We ran PBEsol on TiNb2TaO8 [Pm] (-0.8% biaxial strain in the (010) plane) and found that its near-Fermi-level density of states (DOS, window half-width ≈ 0.4 eV) is 0.519 states/eV per atom, its strain energy per atom is 1.790 meV/atom and its mean in-plane stress (negative in compression) is -2.846 GPa.

When MoTe2 [P21/m] (-2.4% biaxial strain in the (001) plane) is calculated with PBE+D3(BJ), the near-Fermi-level density of states (DOS, window half-width ≈ 0.4 eV) is 0.348 states/eV per atom, the strain energy per atom is 12.74 meV/atom and the mean in-plane stress (negative in compression) is -3.210 GPa.

When Sn6Mn6Mg [P6/mmm] (spin polarization neglected) is calculated with revPBE (remark: doubtful), the near-Fermi-level density of states (DOS, window half-width ≈ 0.4 eV) is 1.622 states/eV per atom.

When Ba2LaCu2InO7 [Pmm2] is calculated with WC (remark: doubtful), the near-Fermi-level density of states (DOS, window half-width ≈ 0.4 eV) is 0.139 states/eV per atom.

When spinel VMg2O4 ((001)-layered antiferromagnetic order) is calculated with LDA (remark: doubtful: the average over energy may be far from the value at the Fermi level itself, and can even change the other way), the near-Fermi-level density of states (DOS, window half-width ≈ 0.4 eV) is 0.390 states/eV per atom.

We ran PBE+D3(BJ) on SnMoTe4 [P21/m] (at 3 GPa) and found that its near-Fermi-level density of states (DOS, window half-width ≈ 0.4 eV) is 0.582 states/eV per atom.

When In4Sb2STe8 [C2/m] (keeping the Bi4Sb2STe8 lattice) is calculated with LDA (remark: doubtful), the near-Fermi-level density of states (DOS, window half-width ≈ 0.4 eV) is 0.174 states/eV per atom.

We ran PBEsol on TiCrCN [Cm] (+3.6% (001) biaxial strain, out-of-plane dimension fixed) and found that its near-Fermi-level density of states (DOS, window half-width ≈ 0.4 eV) is 0.347 states/eV per atom, its largest on-site spin moment is 1.722 Bohr magnetons and its mean in-plane stress (negative in compression) is 21.41 GPa.

We ran GFN1-xTB (tight binding) on ordered Hf0.25Zr0.5Ti0.25Se2 [P2/m] (-1% isotropic strain within the (100) plane) and found that its near-Fermi-level density of states (DOS, window half-width ≈ 0.4 eV) is 0.764 states/eV per atom.

We ran r²SCAN on ordered Ba0.5Sr0.5RuO3 [Pmma] (Pmma atomic arrangement with 33% mixed pairs) and found that its near-Fermi-level density of states (DOS, window half-width ≈ 0.4 eV) is 0.283 states/eV per atom, its spin polarization around the Fermi energy is -64.75 % and its largest on-site spin moment is 1.422 Bohr magnetons.

We ran r²SCAN on Zn6B2C3O3 [Pmm2] and found that its near-Fermi-level density of states (DOS, window half-width ≈ 0.4 eV) is 0.163 states/eV per atom.

We ran PBE on CoRuV2Ge2 [Pmn2_1] and found that its near-Fermi-level density of states (DOS, window half-width ≈ 0.4 eV) is 1.050 states/eV per atom.

We ran LDA on Pd2PBr [P-6m2] (remark: doubtful) and found that its near-Fermi-level density of states (DOS, window half-width ≈ 0.4 eV) is 0.681 states/eV per atom.

We ran r²SCAN on Pt2VSi3 [Pmc2_1] (-1.2% isotropic strain within the (001) plane) and found that its near-Fermi-level density of states (DOS, window half-width ≈ 0.4 eV) is 0.315 states/eV per atom, its strain energy per atom is 5.024 meV/atom and its mean in-plane stress (negative in compression) is -4.733 GPa.

When ordered Sn0.25Si1.25Ge0.5C [P3m1] is calculated with LDA, the near-Fermi-level density of states (DOS, window half-width ≈ 0.4 eV) is 0.154 states/eV per atom.

We ran PBE on VLiF4 [I4_1md] (remark: doubtful) and found that its near-Fermi-level density of states (DOS, window half-width ≈ 0.4 eV) is 0.498 states/eV per atom and its spin polarization around the Fermi energy is 100 %.